Ga(CH3N5)(OH)(H2O)4²⁺ (aq), octahedral, singlet, ligand bound by 1 ring N, protonated at ring N; ligand, in any protonation state: 5-aminotetrazolate by ωB97M-V/SMD//B3LYP-D4 with no outer waters => Ga–N(ring) Wiberg bond index 0.45, WBI of the Ga–O(hydroxide) bond 0.65, lowest Ga–OH2 Wiberg bond index 0.35, greatest Ga–Ow Wiberg index among the water ligands 0.36
aqueous [Ga(C6H5N3)(H2O)5]³⁺, octahedral, singlet, ligand bound by 1 ring N, protonated at ring N; ligand, in any protonation state: benzotriazole by ωB97M-V/SMD//B3LYP-D4 with no outer waters => Ga–N(ring) Wiberg bond index 0.47, lowest Ga–OH2 Wiberg bond index 0.39, greatest Ga–Ow Wiberg index among the water ligands 0.40
aqueous [Ga(C3H4N2)2(H2O)4]³⁺, octahedral, singlet, ligand bound by 2 ring N, protonated at ring N ×2; ligand, in any protonation state: pyrazole by ωB97M-V/SMD//B3LYP-D4 with no outer waters => Ga–N(ring) Wiberg bond index 0.49, lowest Ga–OH2 Wiberg bond index 0.37, greatest Ga–Ow Wiberg index among the water ligands 0.39
Ga(C3H4N2)(OH)(H2O)4²⁺ (aq), octahedral, singlet, ligand bound by 1 ring N, protonated at ring N; ligand, in any protonation state: imidazole by ωB97M-V/SMD//B3LYP-D4 with no outer waters => Ga–N(ring) Wiberg bond index 0.49, WBI of the Ga–O(hydroxide) bond 0.67, Wiberg index of the gallium–water bond 0.34